Computed values

HSE06 run on rhombohedral Cd5S3SeTe (R3m) finished: calculated band gap = 0.00 eV
WC run on monoclinic Nb3TaP4 (Cm) finished: calculated band gap = 0.00 eV
N12 run on monoclinic BiCaSe2Br (C2/m) finished: calculated band gap = 1.56 eV
RS-DDH run on orthorhombic TlNa2Br3 (Immm) finished: calculated band gap = 4.75 eV
r2SCAN run on NiPt3O8 (P-3m1), +2.25% biaxial strain in the (0001) plane finished: calculated band gap = 0.75 eV
OFR2 run on cubic CrSi (Pm-3m) finished: calculated band gap = 0.00 eV; vs measured: CrSi (P213): band gap 0 eV (metallic, no gap)
HSE06 run on trigonal Fe2SrBa3S9 (P3m1) (remark: not the ground state) finished: calculated band gap = 0.00 eV
HSE12s run on trigonal MnTiTe4 (P-3m1), +3% biaxial strain in the (0001) plane finished: calculated band gap = 0.00 eV
HSE06 run on orthorhombic MoAsP (Pca2_1) finished: calculated band gap = 0.00 eV
GW (G₀W₀@r²SCAN) run on rhombohedral IrSc3O6 (R-3) finished: calculated band gap = 3.92 eV
HSE06 run on orthorhombic RhW (Amm2), on the lattice of CrRh finished: calculated band gap = 0.00 eV; vs measured: unstrained RhW (phase not stated): band gap 0 eV (a metal, no gap)
SCAN0 run on tetragonal Ba2OTe (P4/nmm), -1% biaxial strain in the (001) plane finished: calculated band gap = 3.53 eV; vs measured: unstrained Ba2OTe (P4/nmm): optical gap 3.0 eV (approximate value)